We ran r²SCAN on FrPbBi (Imm2) and found that its average volume per atom is 45.9 Å^3/atom. When PbSnS2 (C2/m) is calculated with HSE, the calculated energy gap is 0.27 eV. In the lab, PbSnS2 (Pnma) shows an optical gap of 1.05 eV. We ran GGA-PBEsol on rhodium substituting for silicon in β-Si3N4 (P6_3/m) (1/18 substitution) and found that its total magnetization of the cell is 1 μ_B and its largest on-site spin moment is 0.395 μ_B. We ran DD-r2SCANH on titanium substituting for yttrium in γ-Y2Si2O7 (1/8 substitution) and found that its calculated HOMO-LUMO energy gap ΔEHL is 5.652 eV, its total magnetization of the cell is 1 μ_B and its largest on-site spin moment is 0.813 μ_B. When Cs1 Nb1 Se4 Tl2 (I-42m) is calculated with HSE, the calculated density is 5.579 g/cm3, the ⟨dNN⟩ is 2.766 Å, the a-axis length is 8.003 Å, the lattice parameter c is 8.834 Å and the average distance from Se to the nearest atom is 2.396 Å. When Se3 Te3 W2 (P-1) is calculated with mBEEF, the calculated energy gap is 0.00 eV. When Ge2 Ti1 (P6_222) is calculated with r²SCAN, the enthalpy of formation is -0.39 eV per atom. We ran r²SCAN on Au1 Ge4 La2 Pt1 (P-1) and found that its average volume per atom is 21.7 Å^3/atom.